DFT results

At the r2SCAN+rVV10 level, triclinic Ag<sub>4</sub>HgCl<sub>7</sub> (space group P-1) shows a single-crystal elastic constant C11 of 53.1 GPa, a single-crystal elastic constant C12 of 29.1 GPa, a single-crystal elastic constant C13 of 23.8 GPa, a single-crystal elastic constant C22 of 45.9 GPa, a single-crystal elastic constant C23 of 25.9 GPa and a single-crystal elastic constant C33 of 39.9 GPa.

At the r2SCAN level, tetragonal Li<sub>2</sub>SrCeF<sub>8</sub> (space group I-4) shows a single-crystal elastic constant C11 of 94.5 GPa, a single-crystal elastic constant C12 of 48.5 GPa, a single-crystal elastic constant C13 of 53.7 GPa, a single-crystal elastic constant C33 of 127 GPa, a single-crystal elastic constant C44 of 28.7 GPa and a single-crystal elastic constant C66 of 23.1 GPa.

According to r2SCAN, tetragonal CaRhPN (space group P4/nmm) has a single-crystal elastic constant C11 of 224 GPa, a single-crystal elastic constant C12 of 110 GPa, a single-crystal elastic constant C13 of 83.0 GPa, a single-crystal elastic constant C33 of 295 GPa, a single-crystal elastic constant C44 of 64.6 GPa and a single-crystal elastic constant C66 of 116 GPa.

At the r2SCAN level, orthorhombic Sn<sub>2</sub>P (space group Cmcm) shows a single-crystal elastic constant C11 of 118 GPa, a single-crystal elastic constant C12 of 64.6 GPa, a single-crystal elastic constant C13 of 4.2 GPa, a single-crystal elastic constant C22 of 102 GPa, a single-crystal elastic constant C23 of 12.1 GPa and a single-crystal elastic constant C33 of 137 GPa.

At the r2SCAN+U level, monoclinic CaY<sub>3</sub>Mn<sub>4</sub>O<sub>12</sub> (space group Pm) shows a single-crystal elastic constant C11 of 288 GPa, a single-crystal elastic constant C12 of 137 GPa, a single-crystal elastic constant C13 of 127 GPa, a single-crystal elastic constant C22 of 275 GPa, a single-crystal elastic constant C23 of 144 GPa and a single-crystal elastic constant C33 of 246 GPa.

According to r2SCAN, monoclinic Zr<sub>2</sub>Ti<sub>2</sub>Co<sub>2</sub>In<sub>5</sub> (space group P2/m) has a single-crystal elastic constant C11 of 180 GPa, a single-crystal elastic constant C12 of 54.6 GPa, a single-crystal elastic constant C13 of 60.0 GPa, a single-crystal elastic constant C22 of 176 GPa, a single-crystal elastic constant C23 of 62.4 GPa and a single-crystal elastic constant C33 of 191 GPa.

According to r2SCAN, triclinic Sr<sub>3</sub>B<sub>6</sub>O<sub>11</sub>(OH)<sub>2</sub> (space group P-1) has a single-crystal elastic constant C11 of 173 GPa, a single-crystal elastic constant C12 of 63.4 GPa, a single-crystal elastic constant C13 of 59.0 GPa, a single-crystal elastic constant C22 of 152 GPa, a single-crystal elastic constant C23 of 54.6 GPa and a single-crystal elastic constant C33 of 157 GPa.

According to r2SCAN+U, orthorhombic CaYMn<sub>2</sub>O<sub>6</sub> (space group Pmn2<sub>1</sub>) has a single-crystal elastic constant C44 of 53.7 GPa, a single-crystal elastic constant C55 of 95.7 GPa and a single-crystal elastic constant C66 of 117 GPa.

According to r2SCAN, HfAu2Zn8 (space group Immm) has a single-crystal elastic constant C44 of 44.0 GPa, a single-crystal elastic constant C55 of 45.0 GPa and a single-crystal elastic constant C66 of 9.5 GPa.

At the r2SCAN level, monoclinic Mg<sub>5</sub>Ir (space group C2/m) shows a single-crystal elastic constant C11 of 85.0 GPa, a single-crystal elastic constant C12 of 36.2 GPa, a single-crystal elastic constant C13 of 21.7 GPa, a single-crystal elastic constant C22 of 127 GPa, a single-crystal elastic constant C23 of 45.0 GPa and a single-crystal elastic constant C33 of 77.1 GPa.

At the r2SCAN level, La2ScSnC (space group P4/mmm) shows a single-crystal elastic constant C11 of 148 GPa, a single-crystal elastic constant C12 of 23.0 GPa, a single-crystal elastic constant C13 of 44.4 GPa, a single-crystal elastic constant C33 of 152 GPa, a single-crystal elastic constant C44 of 55.5 GPa and a single-crystal elastic constant C66 of 26.1 GPa.

According to r2SCAN+rVV10, triclinic C<sub>24</sub>H<sub>30</sub>Dy<sub>2</sub>O<sub>18</sub>P<sub>6</sub> (space group P-1) has a single-crystal elastic constant C44 of 13.7 GPa, a single-crystal elastic constant C55 of 8.9 GPa, a single-crystal elastic constant C66 of 8.1 GPa, a single-crystal elastic constant C14 of -0.3 GPa, a single-crystal elastic constant C15 of 4.1 GPa and a single-crystal elastic constant C16 of -1.3 GPa.